r²SCAN+rVV10 gives bare Mo(100) following sulfur adsorption, 5.1 × 10¹⁴ cm⁻² S added (0.79 nm² supercell) (remark: from a provisional projection; r2SCAN+rVV10's magnetism here may be an artefact) a mean S-Mo ICOHP for added S bonded to 5 Mo of -2.56 eV and a mean ICOBI per S–Mo bond, added S with 5 Mo neighbors of 0.39.